Calculated properties

We ran r²SCAN with HSE06 band edges on beryllium replacing aluminum in zincblende aluminium phosphide (optimal growth conditions for doping, Be at -0.23 eV and Al at -1.01 eV on a chemical-potential scale where the pure elements are 0) (remark: not checked against measurements) and found that its energy of formation for net charge +1 with the electron chemical potential at the VBM is 1.76 eV, its energy of formation for net charge -1 with the electron chemical potential at the VBM is 1.64 eV and its midgap formation energy is 0.50 eV.
We ran r²SCAN with HSE06 band edges + a polaron self-interaction correction on gallium replacing zirconium in ordered Hf$_{0.5}$Zr$_{0.5}$O$_2$ [Cmmm, No. 65] (optimal growth conditions for doping, Ga at -3.57 eV and Zr at -9.04 eV on a chemical-potential scale where the pure elements are 0) (remark: the host itself is unstable; the chemical potentials are unsure; not checked against measurements) and found that its energy of formation for net charge 0 with the electron chemical potential at the VBM is 2.17 eV.
When interstitial titanium in alpha-trisilicon tetranitride (dopant-favourable growth limit, μ_Ti − μ_Ti(elemental) = -1.67 eV) is calculated with r²SCAN with HSE06 band edges (remark: a lower state may be missing; the defect may not keep this charge in a larger cell; an unsure finite-size correction; not checked against measurements), the energy of formation for net charge +4 with the electron chemical potential at the VBM is -2.49 eV.
We ran r²SCAN with HSE06 band edges + a polaron self-interaction correction on yttrium replacing boron in boron nitride [F$\bar{4}$3m, No. 216] (μ_Y − μ_Y(elemental) = 0 eV, μ_B − μ_B(elemental) = 0 eV) (remark: not converged with the cell's size; not checked against measurements) and found that its energy of formation for net charge +1 with the electron chemical potential at the VBM is 9.22 eV.
When molybdenum replacing aluminum in Al$_7$BN$_8$ [Cm, No. 8] (ordered alloy, 4b site with 4 N nearest neighbors at an average distance of 1.90 Å, under the growth conditions most favorable for the defect, Δμ_Mo = 0 eV and Δμ_Al = -2.17 eV relative to the elemental phases) is calculated with r²SCAN with HSE06 band edges (remark: the host itself is unstable; the chemical potentials are unsure; not checked against measurements), the energy of formation for net charge +2 with the electron chemical potential at the VBM is -2.74 eV, the energy of formation for net charge +1 with the electron chemical potential at the VBM is -0.46 eV, the energy of formation for net charge 0 with the electron chemical potential at the VBM is 2.97 eV, the energy of formation for net charge -1 with the electron chemical potential at the VBM is 6.91 eV, the energy of formation for net charge -2 with the electron chemical potential at the VBM is 11.12 eV and the energy of formation for net charge -3 with the electron chemical potential at the VBM is 16.20 eV.
We ran r²SCAN with HSE06 band edges + a polaron self-interaction correction on silicon replacing nitrogen in wurtzite aluminium nitride (optimal growth conditions for doping, Si at 0 eV and N at -3.26 eV on a chemical-potential scale where the pure elements are 0) (remark: not checked against measurements) and found that its energy of formation for net charge 0 with the electron chemical potential at the VBM is 6.00 eV and its midgap formation energy is 6.00 eV.
We ran r²SCAN with HSE06 band edges on silicon replacing lithium in ferroelectric lithium metatantalate [R3c, No. 161] (optimal growth conditions for doping, Si at -0.89 eV and Li at -1.79 eV on a chemical-potential scale where the pure elements are 0) (remark: not checked against measurements) and found that its energy of formation for net charge +3 with the electron chemical potential at the VBM is -10.85 eV and its midgap formation energy is -2.70 eV.
We ran r²SCAN+rVV10 with HSE06 band edges + a hydrogenic model with r²SCAN's band mass on selenium replacing phosphorus in ordered InAs$_{0.25}$P$_{0.75}$ [P$\bar{4}$3m, No. 215] (atomically ordered alloy, growth limit most favourable to defect formation, selenium and phosphorus chemical potentials of -1.31 and -0.7 eV, respectively, measured from the elements) (remark: not checked against measurements) and found that its energy of formation for net charge 0 with the electron chemical potential at the VBM is 0.41 eV.